Calculated properties

* AlCrFe [P3m1, no. 156]: r²SCAN volume per atom 13 A^3/atom
* HfTi2C3 [Immm]: r²SCAN volume per atom 11 A^3/atom
* CuCd2AuS4 [Cmmm]: r2SCANh volume per atom 19 A^3/atom
* CaS4Zn3 [Pmn21, no. 31]: r²SCAN volume per atom 21 A^3/atom
* AgBi2GaO5 [P-1]: r2SCAN+rVV10 volume per atom 15 A^3/atom
* Ba2HfNbTe6 [P-1, no. 2]: r²SCAN volume per atom 35 A^3/atom
* barium cuprate [Cmcm, no. 63]: r2SCAN+U volume per atom 16 A^3/atom
* MnZn2 [Fd-3m]: r²SCAN volume per atom 14 A^3/atom